Computed values

r2SCAN run on Ca3 Cu2 Ni1 (Pnma) finished: cell volume per atom = 23.3 Å³ per atom